Calculated properties

| Crystal | Symmetry | Functional | Result |
|---|---|---|---|
| Zn3ZrHf2 | P4/mmm, #123 | DFT (r2SCAN) | avg. Im ε_inter for λ from 800 to 2500 nm 31 |
| ZnAuYLa | P4mm, #99 | DFT (r2SCAN) | μ_La 0.10 μ_B |
| Sr2Pd3Ag | P63/mmc | DFT (r2SCAN) | avg. Bader charge (Sr) 1.32 e; avg. Bader charge (Pd) -0.75 e; avg. Bader charge (Ag) -0.39 e |
| ZnMoN2 | P63mc | hybrid DFT (HSE06) | computed E_g 0.55 eV |
| Zr2Mg3Sc2 | Cmmm, #65 | DFT (r2SCAN) | avg. Bader charge (Sc) 0.99 e; avg. Bader charge (Mg) -0.23 e; avg. Bader charge (Zr) -0.65 e |
| GaAlB2O6 | R-3, #148 | DFT (r2SCAN) | pressure derivative of the band gap 58.7 meV/GPa; computed hydrostatic deformation potential of the gap (dE_g/dlnV) -12.6 eV; computed volume deformation potential of the minimum direct band gap -13.0 eV; B 215 GPa |
| Rh2MnCa2 | Immm, #71 | DFT (r2SCAN) | volume 20.6 Å³ per atom |
| Yb8Cl17 | C2/c | DFT (r2SCAN) | avg. Bader charge (Yb) 1.69 e; avg. Bader charge (Cl) -0.79 e |
| CdPbRb2Cl6 | Fm-3m, #225 | hybrid DFT (HSE06) | computed minimum vertical gap between the valence and conduction bands 4.36 eV; computed E_g (with SOC) 3.21 eV; computed minimum direct band gap with spin-orbit coupling 4.08 eV |
| Sn2Hf6As | P-62m, #189 | DFT (r2SCAN) | Hf-5d N(E_F) per eV per Hf atom 0.40; Sn-5s N(E_F) per eV per Sn atom 0.003; Sn-5p N(E_F) per eV per Sn atom 0.091; As-4s N(E_F) per eV per As atom 0.008; As-4p N(E_F) per eV per As atom 0.022 |
| CoZrHfAs | P2_1/m, #11 | DFT (r2SCAN) | single-crystal elastic constant C11 289 GPa; single-crystal elastic constant C12 97.0 GPa; single-crystal elastic constant C13 83.1 GPa; single-crystal elastic constant C22 235 GPa; single-crystal elastic constant C23 105 GPa; single-crystal elastic constant C33 211 GPa |
| WMo3B4 | Imm2 | DFT (r2SCAN) | avg. Bader charge (W) 0.81 e; avg. Bader charge (Mo) 0.75 e; avg. Bader charge (B) -0.77 e |
| Ca7As3N2 | Cmmm, #65 | r2SCAN+rVV10 | ρ × λ (worst axis) 78.2 ×10⁻¹⁶ Ω m² |
| C4H3N2O3PZn | P2_1/c, #14 | r2SCAN+rVV10 | average Bader volume of Zn 10.2 Å3; average Bader volume of C 10.0 Å3; average Bader volume of P 3.4 Å3; average Bader volume of O 16.8 Å3; average Bader volume of N 13.1 Å3; average Bader volume of H 5.7 Å3 |
| Cu3Ni2Eu | P6/mmm, #191 | DFT (r2SCAN) | net magnetic moment μ 1.11 μB/atom |
| Ag4CuPd7 | P-3m1, #164 | DFT (r2SCAN) | bare plasma frequency ω_pl 5.86 eV; RMS Fermi velocity 5.39 ×10⁵ m/s; ρ_0 × λ 9.10 ×10⁻¹⁶ Ω m²; ω_p,min 4.56 eV; largest intraband plasma frequency 6.41 eV; ρ_0λ along the best axis 7.11 ×10⁻¹⁶ Ω m² |